Computed values

A substitutional Ti impurity at the Hf site neighboring Li at an interstitial site in baddeleyite-type HfO2 (charge -1, spin 1, about C1 symmetry, nucleus: O with 2 Hf at 2.00 to 2.08 Å, 1 Li at 2.07 Å and 1 Ti at 2.19 Å, 2.19 Å from the atom with the most spin) was studied in HSE, where its net p spin on the atom (in its PAW sphere) equals 0.001 electrons.